Calculated properties

We ran DFT-r2SCAN on Cr solute at the Σ5(210)[001] STGB in bcc Mo (substituting for Mo 1.1 Å from the boundary plane, one solute atom per 0.89 nm²) (remark: this method missed its lab check) and found that its segregation energy from a substitutional site in bulk Mo (negative if bound) is -0.26 eV.